DFT results

Q: What does r2SCAN give for Li5MnN2 (Pmmm)?
A: The density is 2.19 g/cm^3, the formation energy with respect to competing phases is 64 meV/atom, the atomisation energy per atom is 3.03 eV atom⁻¹ and the total density of states (TDOS) at E_F is 0.09 per eV per atom.

Task: estimate the r2SCAN result for Ba7O5(O2)2 (P-1).
Answer: E_f -2.50 eV atom⁻¹

Q: What does r2SCAN give for a neutral O vacancy in SrLaRu2O6 (Pmn21) (O-rich)?
A: The formation enthalpy is 4.02 eV.

Q: What does r2SCAN give for Ba24ThZr2RuO32 (P4/mmm)?
A: The B_0 is 74 GPa.

Task: estimate the r²SCAN+rVV10 result for SrAu2S2 (I41/amd).
Answer: shear modulus 15 GPa and E 41 GPa

Task: estimate the HSE06 result for Rb3Y3Se4S2 (Cmcm).
Answer: theoretical min. direct gap 3.27 eV and theoretical E_g^SOC 2.88 eV

Q: What does r2SCAN give for Ba3Ta2O8 (R-3m)?
A: The density is 6.59 g/cm^3, the formation energy with respect to competing phases is 51 meV/atom and the atomisation energy per atom is 6.68 eV atom⁻¹.

Q: What does HSEsol give for Pt35SnS36 (Pmm2)?
A: The theoretical E_g^SOC is 0.75 eV, the density is 10.19 g/cm^3 and the formation energy with respect to competing phases is 15 meV/atom.

Q: What does r2SCAN give for Ru2NbO6 (P-421m)?
A: The total magnetic moment per atom is 0.00 Bohr magnetons per atom.

Task: estimate the r2SCAN result for the (0001) surface of Ti5N6H2 (R-3m).
Answer: work function 2.46 eV

Task: estimate the r2SCAN result for Hf2N (dihafnium nitride) (R-3m).
Answer: B_0 181 GPa

Q: What does r2SCAN give for RbKHfO2(O2) (Pca21)?
A: The E_f is -2.34 eV atom⁻¹.